DFT results

When ordered Ta0.5Nb0.5C [Pmm2, #25] is calculated with optB86b-vdW, the density of states within about 0.2 eV of the Fermi energy is 0.809 states/eV per atom and the average band velocity magnitude at EF is 3.542 10⁵ m/s.
We ran r2SCAN on Co3GePtSi3 [R3, #146] and found that its density of states within about 0.2 eV of the Fermi energy is 0.442 states/eV per atom.
We ran r2SCAN on C3Ta2V [P-3m1, #164] and found that its density of states within about 0.2 eV of the Fermi energy is 0.386 states/eV per atom.
When Co4Mn3 [R-3m, #166] is calculated with AM05, the density of states within about 0.2 eV of the Fermi energy is 1.546 states/eV per atom.
We ran r2SCAN on 1T-platinum diselenide (+2% uniaxial strain along [0001], other dimensions held) and found that its density of states within about 0.2 eV of the Fermi energy is 0.189 states/eV per atom and its average band velocity magnitude at EF is 4.347 10⁵ m/s.
When BePb2SrTi [P4/nmm, #129] is calculated with PBE (remark: doubtful), the density of states within about 0.2 eV of the Fermi energy is 0.579 states/eV per atom and the maximum local spin moment is 1.089 Bohr magnetons.
When LiCoSc2 [Fm-3m] is calculated with PBEsol, the density of states within about 0.2 eV of the Fermi energy is 0.653 states/eV per atom, the average band velocity magnitude at EF is 3.802 10⁵ m/s, the G_VRH is 27.93 GPa, the Young's modulus (Voigt–Reuss–Hill average) is 75.22 GPa, the elastic stiffness constant C11 is 142.3 GPa and the elastic stiffness constant C12 is 51.22 GPa.
When Co4PbZn [P-6m2, #187] is calculated with r2SCAN, the density of states within about 0.2 eV of the Fermi energy is 0.912 states/eV per atom, the spin polarisation of the electronic states near the Fermi level is -68.76 % and the maximum local spin moment is 1.950 Bohr magnetons.